Simulation summary

* (211)-oriented Cu₃Y₃Sb₄ surface (space group I-43d), Sb-terminated, with Y beneath, from the bulk band edges: r2SCAN ionization energy 4.1 eV
* Bi₄As₃S (space group Pm): r²SCAN+rVV10 volume 27 Å³ per atom
* Sr4CaO5 (space group I4/m), Li on Sr's site, in the growth that favours it most: r²SCAN with HSE06 band edges (remark: further charges may be stable) formation energy with Fermi level in mid gap 0.27 eV
* (11-20)-oriented KNaTeO₃·3H₂O surface (space group P31c), terminated by H (out of OH), with O₂H (out of O₃H), H and O beneath, from the bulk band edges: HSE06 ionization energy 6.0 eV
* BaY4Si5O17 (space group P21/m), Y on Ba's site: r²SCAN with HSE06 band edges emission width at 300 K (hole capture at charge 0) 0.64 eV
* Gd0.25Bi1.75Sn2O7 (space group Fd-3m), random alloy: r2SCAN (remark: The cell didn't keep the structure that is given, since the atoms of one kind of site moved 0.34 Å together, so its values are those of a distorted form) formation energy -1.8 eV per atom
* L21 GaPd₂Sc, isolated Mn impurity: r2SCAN (remark: it replaces Sc; with a chemical potential of -1.38 eV for the replaced atom) heat of solution from its element -0.22 eV
* ordered Hf₀.₅Zr₀.₅O₂ (space group Pc), Hf vacancy, chemically ordered alloy: HSE06 (remark: v_Hf can rearrange into a lower defect) net spin moment (charge -2) 0 μB, net spin moment (charge -4) 0 μB
* (01-11)-oriented Sm₂O₂Se surface (space group P-3m1), O-terminated, with Sm beneath: r2SCAN surface energy 0.7 J/m²
* V₅S₄ (space group I4/m), isolated Zn impurity: r2SCAN (remark: it replaces S; with a chemical potential of -2.64 eV for the replaced atom) heat of solution from its element 0.82 eV
* (001)-oriented AgCa surface (space group Cmcm), AgCa-terminated, with AgCa beneath: r2SCAN work function 3.0 eV
* (10-12)-oriented Ga₂Mo₂C surface (space group P6₃/mmc), Mo-terminated, with Ga beneath: r2SCAN work function 3.9 eV